PBEsol gives the (100) surface plane of Ta3Si in I-4 (10.2 Å slab) an E_vac − E_F of 4.19 eV.